Simulation summary

CoNi [P4/nmm]
functional: MACE-MPA-0 (machine-learned potential)
formation energy from the elements: -0.01 eV/atom